| crystal | space group | method | remark | energy relative to the composition-weighted average of SiSTe and SnSTe in their P21/c forms [meV per atom] |
|---|---|---|---|---|
| SnSiS2Te2 | #4 | LAK | doubtful: it includes the strain energy of another functional's geometry | -3.508 |